intermetallic SrLa5Au6 (Cmmm) by MACE-MPA-0 (machine-learned potential) → Hill-averaged shear modulus G_H 18.77 GPa, Hill-averaged Young's modulus 50.79 GPa, Hill-averaged Poisson ratio 0.353, longitudinal acoustic velocity (polycrystalline average) 2.876 km/s, speed of sound (shear waves, polycrystal) 1.371 km/s, Θ_D (elastic) 152.6 K
iron germanide Fe5Ge3 (Im-3m) by PET-OMat-S (machine-learned potential) → Hill-averaged shear modulus G_H 81.90 GPa, Hill-averaged Young's modulus 214.9 GPa, elastic stiffness constant C11 278.4 GPa, elastic stiffness constant C12 146.2 GPa, elastic stiffness constant C44 94.54 GPa, highest zone-center phonon frequency of the computed cell 294.6 cm^-1
ordered CsRbTe0.5Se0.5 (Imma) by SevenNet-0 (machine-learned potential) → Hill-averaged shear modulus G_H 4.45 GPa, Hill-averaged Young's modulus 11.80 GPa, highest zone-center phonon frequency of the computed cell 77.69 cm^-1, mixing enthalpy with respect to P4/nmm CsRbTe and P4/nmm CsRbSe 7.071 meV atom⁻¹, Hill-averaged Poisson ratio 0.326, longitudinal acoustic velocity (polycrystalline average) 2.247 km/s
ordered LaSe0.75S0.25 (Pm-3m) by PET-OMat-S (machine-learned potential) → Hill-averaged shear modulus G_H 25.53 GPa, Hill-averaged Young's modulus 67.99 GPa, highest zone-center phonon frequency of the computed cell 201.1 cm^-1, mixing enthalpy with respect to Fm-3m LaS and Fm-3m LaSe 14.27 meV atom⁻¹, Hill-averaged Poisson ratio 0.332, longitudinal acoustic velocity (polycrystalline average) 4.051 km/s
intermetallic Cs5CuBi2 (R-3m) by MACE-MPA-0 (machine-learned potential) → Hill-averaged shear modulus G_H 4.96 GPa, Hill-averaged Young's modulus 13.19 GPa, elastic stiffness constant C11 21.79 GPa, elastic stiffness constant C12 8.77 GPa, elastic stiffness constant C13 5.69 GPa, elastic stiffness constant C33 32.79 GPa
Mg6Sn5Bi (Immm) by PET-OMat-S (machine-learned potential) → Hill-averaged shear modulus G_H 7.39 GPa, Hill-averaged Young's modulus 20.98 GPa, Hill-averaged Poisson ratio 0.420, longitudinal acoustic velocity (polycrystalline average) 3.169 km/s, speed of sound (shear waves, polycrystal) 1.177 km/s, Θ_D (elastic) 136.8 K
BaSr2S3 (C2/c) by HSE12s → Hill-averaged shear modulus G_H 31.32 GPa, Hill-averaged Young's modulus 77.60 GPa, Hill-averaged Poisson ratio 0.239, longitudinal acoustic velocity (polycrystalline average) 4.855 km/s, speed of sound (shear waves, polycrystal) 2.844 km/s, Θ_D (elastic) 304.8 K
intermetallic Pt12Ni3Cu (P4/mmm) by MACE-MPA-0 (machine-learned potential) → Hill-averaged shear modulus G_H 75.41 GPa, Hill-averaged Young's modulus 204.3 GPa, elastic stiffness constant C11 303.2 GPa, elastic stiffness constant C12 199.3 GPa, elastic stiffness constant C13 200.2 GPa, elastic stiffness constant C33 303.9 GPa